Sr2Pd3AgZn4 (space group P-4m2) was studied in r2SCAN, where its average volume of strontium atoms by Bader partitioning equals 19.0 Å³, its average volume of palladium atoms by Bader partitioning equals 24.6 Å³, its average volume of silver atoms by Bader partitioning equals 22.3 Å³ and its average volume of zinc atoms by Bader partitioning equals 16.8 Å³.
Within r²SCAN+rVV10, Na2MnSnS4 (space group C2) is found to have an average volume of sodium atoms by Bader partitioning of 9.7 Å³, an average volume of manganese atoms by Bader partitioning of 13.8 Å³, an average volume of tin atoms by Bader partitioning of 17.4 Å³ and an average volume of sulfur atoms by Bader partitioning of 33.0 Å³.